Calculations on the etch step *NH + HBr(g) → Br (on 1 Al) + *NH-H (HBr splitting its H-Br bond; once the site has reacted with 1 HBr) on bare AlN(10-10) (0.93 nm² cell) with r2SCAN+rVV10 (remark: not checked against measurements) yield an activation barrier (from the adsorbed state) of 0.36 eV, a transition-state energy (relative to the separated reactants) of -0.34 eV and a reverse barrier of 1.97 eV.

Calculations on the reaction BuCCH → C6H9* + H* (by C-H scission, opening one of the surface's Si-O bonds; BuCCH = 1-hexyne) on a-SiO2 (4.1 OH/nm²) (1.45 nm² cell) with HSE06-D3(BJ)//r2SCAN+rVV10 (remark: r2SCAN+rVV10 missed its lab check on barriers; a higher saddle may lie on the way; one patch of a glass that a learned potential made; the slab has a lower form) yield an activation barrier (from the adsorbed state) of 2.26 eV and a transition-state energy (relative to the separated reactants) of 1.23 eV.

Calculations on the etch step (*N)2(*NH)Si(OH) + H2O(g) → (*N)(*NH)Si(OH)2 + *NH (H2O breaking the Si-N back bond (to *N)) on β-Si3N4(0001) surface with 6.0 OH groups and 6.0 NH groups per nm² (1.50 nm² cell) with HSE06-D3(BJ)//r2SCAN+rVV10 with a ωB97M-V cluster correction (remark: r2SCAN+rVV10 missed its lab check on barriers; the surface is metastable, as it has a lower form) yield an activation barrier (from the adsorbed state) of 2.07 eV, a transition-state energy (relative to the separated reactants) of 1.50 eV and a reverse barrier of 0.94 eV.

Calculations on the reaction Al(CH3)3(g) + H* → Al(CH3)2* + CH4(g) (exchange with a surface group; the molecule's C atom bonds to the surface group's H atom, and the rest of the molecule stays on the surface) at a surface P atom on H-covered In0.5Ga0.5P(001)-2×2 (one H on each dimer, 1.28 nm² cell) with r2SCAN+rVV10 (remark: not checked against measurements; one random arrangement of the alloy) yield an activation barrier (from the adsorbed state) of 0.87 eV, a transition-state energy (relative to the separated reactants) of -0.28 eV and a reverse barrier (from the adsorbed products) of 0.93 eV.

With HSE06-D3(BJ)//r2SCAN+rVV10 with a ωB97M-V cluster correction, we obtain for the etch step (*Si)Si(OH)3 + HCl(g) → *SiH + SiCl(OH)3(g) (HCl breaking the last Si-Si back bond) on Si(111) surface with each topmost Si atom bonded to one H atom (1.15 nm² cell) (remark: r2SCAN+rVV10 missed its lab check on barriers) an activation barrier (from the adsorbed state) of 1.51 eV, a transition-state energy (relative to the separated reactants) of 1.16 eV and a reverse barrier (from the adsorbed products) of 2.23 eV.

With RPBE//r2SCAN+rVV10, we obtain for the reaction Mo(cht)(CO)3 → C10H7MoO3* + H* (by C-H scission, with the H going to the surface's N; Mo(cht)(CO)3 = tricarbonyl(cycloheptatriene)molybdenum) on clean (100)-oriented TiN surface (1.16 nm² cell) (remark: r2SCAN+rVV10 missed its lab check on barriers; the adsorbed molecule has a nearly broken bond) an activation barrier (from the adsorbed state) of 1.63 eV.

With HSE06-D3(BJ)//r2SCAN+rVV10, we obtain for the reaction Si-H* + SiMe3(NMe2) → Si-SiMe3* + HNMe2 (ligand exchange on a hydrogen-ended surface) on 4H-SiC(0001), with one H on each top Si atom (0.98 nm² cell) (remark: not checked against measurements; on the hexagonally stacked one of this polytype's two terraces) an activation barrier (from the adsorbed state) of 2.71 eV, a transition-state energy (relative to the separated reactants) of 2.16 eV, a reverse barrier (from the adsorbed products) of 1.99 eV and an overall barrier (largest rise from any state to a later one, desorption included) of 2.71 eV.

With RPBE//r2SCAN+rVV10, we obtain for the reaction Si2H6(g) → SiH3* + SiH3* (dissociative adsorption; the two halves go to neighbouring atoms of two dimers in one row) at whichever two nearby dimer atoms give the lowest path (bare Ge and bare Ge) on clean Si(001)-2×1, with its top layer of Ge (2.36 nm² cell) (remark: r2SCAN+rVV10 missed its lab check on barriers; a lower path may exist) an activation barrier (from the adsorbed state) of 0.89 eV, a transition-state energy (relative to the separated reactants) of 1.09 eV, a reverse barrier of 1.92 eV and an overall barrier (largest rise from any state to a later one) of 1.09 eV.

Calculations on the reaction H(g) + Cl* → HCl(g) (abstraction by a radical) at a surface Si atom on Cl-terminated Si0.75Ge0.25(001)-(2×1) at the in-plane lattice parameter of Si (−1.0% strain) (2.36 nm² cell) with HSE06-D3(BJ)//r2SCAN+rVV10 (remark: r2SCAN+rVV10 missed its lab check on barriers; one random arrangement of the alloy) yield an activation barrier (from the adsorbed state) of 0.36 eV, a transition-state energy (relative to the separated reactants) of 0.34 eV, a reverse barrier (from the adsorbed products) of 0.96 eV and an overall barrier (largest rise from any state to a later one, desorption included) of 0.36 eV.

With r2SCAN+rVV10, we obtain for the etch step *Cu + *H → CuH(g) (the Cu is an adatom, and takes H from the terrace) on Cu(100) with 1.0×10¹⁴ H/cm² on its terrace (1.01 nm² cell) (remark: not checked against measurements; a higher saddle may lie on the way) an activation barrier of 0.22 eV, a reverse barrier (from the adsorbed products) of 0.08 eV and an overall barrier (largest rise from any state to a later one, desorption included) of 3.17 eV.

Calculations on the reaction Hf(MeCp)2Me(OMe) → Hf(MeCp)2(OMe)* + Me* (Hf(MeCp)2Me(OMe) = methoxo(methyl)bis(methylcyclopentadienyl)hafnium) on amorphous Al2O3 with 7.2 OH per nm² (2.22 nm² cell) with rev-vdW-DF2//r2SCAN+rVV10 (remark: r2SCAN+rVV10 missed its lab check on barriers; includes a rearrangement of the surface; one patch of a glass that a learned potential made; the slab has a lower form) yield an activation barrier (from the adsorbed state) of 1.15 eV.

With r2SCAN+rVV10, we obtain for the etch step *WOF + *F → WOF2(g) (the W is an adatom, and takes F from the terrace) on W(110) with 8.0×10¹⁴ F/cm² on its terrace (1.13 nm² cell) (remark: not checked against measurements; a higher saddle may lie on the way; other bonds change too; the saddle may be that of another motion) an activation barrier of 0.85 eV.